At the RPBE ΔSCF on r²SCAN+rVV10 geometries level, a C atom (in C12H11Mo; bonded to H, 2 C and Mo; one of 6 alike) of reacted Mo(C6H6)2 (split into C12H11Mo (on Mo) and H (on Mo)) on clean Mo(110) surface (coverage 0.89 per nm²) (remark: its lab check passed, but had no case like this; other products may be lower) shows a core-level C 1s binding energy (from the Fermi level, calibrated to one measured line) of 284.50 eV.

At the r²SCAN+rVV10//rev-vdW-DF2 level, cyclo[C(CH₂CH₃)(SiH)CHCHCHCH] adsorbate on the Ru/Si-terminated (110) facet of RuSi (CsCl type) (remark: the same calculation in rev-vdW-DF2 missed its lab check) shows a formation energy (against CH4(g), SiH4(g) and H2(g)) of 6.17 eV.

At the HSE06 ΔSCF on r²SCAN+rVV10 geometries level, an N atom (in Cl3H3MoN2; bonded to 2 H and N; donating an H bond to O) of the adsorbed product of the step O-MoCl4* + N2H4 → O-MoCl3(NHNH2)* + HCl (earlier: MoCl5 binds at O-H and loses Cl as HCl) on α-cristobalite SiO₂(101) with 4.9 Q³ silanols/nm² (coverage 0.61 per nm²) (remark: its lab check passed, but had no case like this; the product may have lower forms) shows a core-level N 1s binding energy (from the vacuum level of the adsorbate-free surface, calibrated to one measured line) of 405.97 eV.

At the scalar-relativistic r²SCAN level, the Cd + Te system (two neutral atoms in free space) (lowest electronic state found, classical scattering by the repulsive part of the potential, Cd striking Te at rest, by laboratory energy) (remark: not checked against measurements) shows a nuclear stopping cross section (at 188 eV) of 508 eV Å², a nuclear stopping cross section (at 564 eV) of 1010 eV Å², a nuclear stopping cross section (at 1881 eV) of 1910 eV Å² and a nuclear stopping cross section (at 5643 eV) of 3110 eV Å².

At the r²SCAN-D4//ωB97X-D3(BJ) level, the gas-phase dissociation SiCl3(dmp) → SiCl2(dmp) + Cl (dmp: 3-dimethylaminopropyl) (remark: not checked against measurements) shows a bond dissociation energy at 0 K of 4.35 eV.

According to ωB97M-V//r²SCAN+rVV10, the etch reaction CoCl2(s) + 2 NH3(g) → CoCl2(NH3)2(g) of bulk solid phase of CoCl₂ (R-3m) (remark: only r2SCAN+rVV10 has a lab check's verdict; another spin state is close in energy) has an overall reaction energy per atom removed of 0.10 eV.

According to r²SCAN+rVV10, the removal of one surface atom as NiBr2(g) on NiAl (110) surface, bare before adsorption, with 8.7 × 10¹⁴ Br atoms/cm² adsorbed (0.92 nm² cell) (remark: not checked against measurements; an upper bound) has a removal energy (at the easiest site found, with any ligands taken from the surface) of 4.23 eV.

At the optB88-vdW//r²SCAN+rVV10 level, tetrakis(dimethylamido)hafnium adsorbed on a full inhibitor layer of butylphosphonic acid (bound by BuPO3H2 → PC4H10O3* + ½ H2; 5.7 per nm²) on clean Ru(0001) surface (1.57 nm² cell) (remark: not checked against measurements; the reference layer relaxed to a lower form) shows a molecular adsorption energy (negative if bound) of -0.85 eV.